Computed values

Crystal, Symmetry, System, Theory, Volume of the crystal at 873 K from ab initio molecular dynamics [Å³ per atom]
SrMg(CO₃)₂, "R3̄, no. 148", "temperature: 873, phases: crystal", r²SCAN, 11.86